| Crystal | Space group | Case | Method | Remark | Calculated Eg [eV] | experiment |
|---|---|---|---|---|---|---|
| TiFeCoGa | No. 216 | (110) facet, 4.1 Å thick film | PBEsol+DMFT | - | 0.00 | - |
| Sr2FeNbO6 | No. 14 | - | HSE06 | not the ground state | 2.77 | Sr2FeNbO6 (cubic double perovskite, Fm-3m): band gap 2.06 eV |
| YAgS2 | P-421m | - | HSE06 | - | 2.23 | - |
| ZrSHBr | No. 160 | sheet, 2-layer | vdW-DF3-opt1 | - | 0.61 | - |
| ScBi3Se6 | No. 11 | - | HSE06 | - | 1.16 | - |
| CdZn2SSe2 | No. 8 | - | DD-r2SCANH | - | 2.48 | - |
| RbCaCl3 | No. 127 | (101) facet, 6.5 Å thick film | r2SCAN | - | 5.19 | - |
| TaWO4 | No. 8 | sheet, layer count 1 | HSE06+D3(BJ) | - | 0.00 | - |
| Ta4Rh5 | - | (100) film, ≈8-Å-thick layer, film plane {110} in the underlying cubic frame, outermost Rh exchanged for Ru | HSE06 | - | 0.00 | - |
| ScHf2Zn9 | C2/m | - | MS0 | - | 0.00 | - |
| Sr12Ag2MgIn | No. 65 | - | r2SCAN | - | 0.00 | - |
| RuCoNiCu2Al5 | No. 38 | - | HSE06 | - | 0.00 | - |
| Pd3Au4 | Immm | - | HSEsol | - | 0.00 | - |
| WRh5 | Amm2 | - | HSE06 | - | 0.00 | - |
| Na2Li2HfO4 | No. 12 | (001) facet, 18.4 Å thick film | HSE06 | - | 4.21 | - |
| CaRhN | No. 123 | (110) facet, 12.6 Å thick film | r2SCAN | - | 0.00 | - |
| Zr3CoGe2 | No. 62 | - | HSEsol | - | 0.00 | - |
| TiTaIr2 | No. 123 | (110) facet, 6.1 Å thick film | HISS | - | 0.00 | - |
| Sc3SiSe | No. 11 | (001) facet, 15.1 Å thick film | HSE06 | - | 0.00 | - |
| Sc2Au3Ag | No. 99 | (110) facet, 9.9 Å thick film | HSE06 | - | 0.00 | - |
| HfZr2 | P6/mmm | (10-10) surface, 8.6 Å film | HISS | - | 0.00 | bulk HfZr2 (phase not stated): band gap 0 eV (a metal, no gap) |
| ScO2 | No. 12 | - | HSE06 | - | 5.23 | - |
| BaCa | P4/nmm | (001) surface, 9.0 Å film | HSE06 | - | 0.00 | - |
| MgTaN2 | No. 141 | - | r2SCAN+SOC | - | 0.00 | - |